{"compound": "niobium gallium carbide MAX phase", "space_group": "P6_3/mmc", "method": "vdW-DF2", "average DOS within approximately ±0.2 eV of the Fermi level [states/eV per atom]": 0.505, "relative energy E_rel (reference: R3m structure) [meV/atom]": -5.55}